Calculations on Ag substituting for Cd in CdAs2 (I4122) (1 in 8) with r²SCAN yield a substitution energy of 1.17 eV.

With SevenNet-l3i5 (machine-learned potential), we obtain for monoclinic ZnSnO₃ (C2/m) a bulk modulus B0 of 72 GPa.

Calculations on a (110)-oriented orthorhombic W₂MoGe₂Si₄ surface (Imm2) (9.3 Å thick layer) with GGA-PBE yield a vacuum work function of 4.61 eV.

With PBE+D3(BJ), we obtain for a sheet of SnPtS4 (P2/m) (2 layers) an E_vac − E_CBM of 4.85 eV.

With r²SCAN, we obtain for the (110) surface of RuCoNiAl (F-43m) (8.1 Å film) (remark: doubtful) a vacuum work function of 4.58 eV.

With GGA-PBE, we obtain for W substituting for Nb (site 2 of 2) in Nb2AsP (Pc) (1 in 16) a theoretical HOMO-LUMO energy gap ΔEHL of 0.000 eV.

Calculations on OsO2 (P42/mnm) with r²SCAN yield an a of 4.484 Å and a unit-cell parameter c of 3.208 Å. As measured, it has a = 4.503, c = 3.184 Å (rutile type).

Calculations on monoclinic CsRb₃As₄O₈ (Pm) with SCAN (remark: doubtful: it includes the strain energy of another functional's geometry) yield an excess enthalpy over a mechanical mixture of Pbcm RbAsO₂ and Pbcm CsAsO₂ of 5.251 meV/atom.

With PBE+D3(BJ), we obtain for the (0001) face of low quartz (SiO₂) (5.5 Å thick layer) (remark: doubtful: it includes the strain energy of another functional's geometry) a specific surface energy of 2.33 J m⁻². Measurements on SiO2 (quartz, P3121) find a mean surface energy of 0.78 J/m² (powder).

With rev-vdW-DF2, we obtain for a (112̄0)-oriented trigonal In₂AlP₂As surface (P3m1) (6.2 Å thick layer) an ionisation energy of 5.46 eV.

With GGA-PBEsol, we obtain for the (100) surface of HfTiSi2 (Pmn21) (5.5 Å film) a specific surface energy of 2.11 J m⁻².

With GGA-PBEsol, we obtain for the (100) surface of K5Sr2As3 (I4/mmm) (5.4 Å film) a theoretical minimum direct energy gap of 0.400 eV.

Calculations on a (010)-oriented orthorhombic LiTaO₃ surface (Cmcm) (11.3 Å thick layer) with GGA-PBEsol yield a vacuum work function of 5.38 eV.

Calculations on a (112̄0)-oriented trigonal Si₂CGe surface (P3m1) (7.0 Å thick layer) with GGA-PBEsol (remark: doubtful) yield a vacuum work function of 4.90 eV.

Calculations on a neutral tungsten monovacancy (site 2 of 2) in trigonal W₂Mo₂Se₇Te (P3m1) (periodic cell with 36 atoms) with vdW-DF yield a theoretical HOMO-LUMO energy gap ΔEHL of 0.000 eV.

Calculations on a neutral gallium monovacancy in tetragonal InGaAl₂N₄ (P4̄2m) (periodic cell with 32 atoms) with r²SCAN yield a total magnetic moment per cell of 3 μB and a largest single-site spin moment (m_max) of 0.458 μB.

Calculations on cubic SrSiO₃ (Pm3̄m) with r²SCAN yield an a of 3.662 Å.

With r²SCAN, we obtain for a (010)-oriented monoclinic CoV₂Se₄ surface (C2/m) (6.7 Å thick layer) a vacuum work function of 4.96 eV.

With HSE06, we obtain for a (112̄0)-oriented trigonal HgZnSe₂ surface (P3m1) (8.3 Å thick layer) an E_vac − E_CBM of 4.05 eV.

With mBJ, we obtain for rhombohedral NaCrSe₂ (R3̄m) a theoretical width of the largest electronic gap close to EF of 1.728 eV and a theoretical HOMO-LUMO energy gap ΔEHL of 1.728 eV.

Calculations on a (112̄0)-oriented rhombohedral In₃GaN₄ surface (R3m) (8.6 Å thick layer) with PBE0 yield an ionisation energy of 6.16 eV.

Calculations on the (100) surface of YSc2InN4 (I-4m2) (6.9 Å film) with GGA-PBE (remark: doubtful: it includes the strain energy of another functional's geometry) yield a specific surface energy of 0.89 J m⁻².

With GGA-PBEsol, we obtain for monoclinic Mg₆ZnO₇ (C2/m) an a of 9.892 Å, a b lattice parameter of 2.985 Å and a unit-cell parameter c of 8.948 Å.

With r²SCAN, we obtain for neutral fluorine in an interstitial position in monoclinic Si₅GeN₈ (Pm) (periodic cell with 28 atoms) a maximum host-atom displacement of 0.416 Å.

Calculations on a neutral selenium monovacancy (site 2 of 4) in trigonal TaMo₃S₄Se₄ (P3m1) (pure-element reservoirs, 36-atom supercell) with optB88-vdW (remark: doubtful: it includes the strain energy of another functional's geometry) yield an E_form of 2.70 eV.

With MACE-MPA-0 (machine-learned potential), we obtain for orthorhombic PtInSn (Pmmn) an average volume per atom of 22.8 Å^3/atom.

Calculations on a (112̄0)-oriented rhombohedral Sn₂SeTe surface (R3̄m) (4.3 Å thick layer) with HSE06 yield an ionisation energy of 5.09 eV.

With PBE+D3(BJ), we obtain for P substituting for S (site 1 of 3) in Mo2S3Se (P-3m1) (1 in 18) an a of 3.184 Å, a unit-cell parameter c of 24.27 Å, a ⟨dNN⟩ (dopant site, 3-fold coordination) of 2.408 Å and a ΔV_atom/V_atom of -0.612 %.

With r2SCAN+D3(BJ), we obtain for monoclinic Mg₄I₅Br₃ (Cm) a theoretical minimum direct energy gap of 4.332 eV.

With WC, we obtain for monoclinic In₂GaAl₃P₃As₃ (Cm) a theoretical energy band gap of 1.35 eV.

Calculations on a neutral tellurium monovacancy in rhombohedral Zn₃TeO₆ (R3) (periodic cell with 40 atoms) with r²SCAN yield a theoretical width of the largest electronic gap close to EF of 1.503 eV and a theoretical HOMO-LUMO energy gap ΔEHL of 0.000 eV.

With RPBE, we obtain for a (100)-oriented orthorhombic Hf₂CSi surface (Pmn2₁) (9.6 Å thick layer) (remark: doubtful: it includes the strain energy of another functional's geometry) a specific surface energy of 1.67 J m⁻².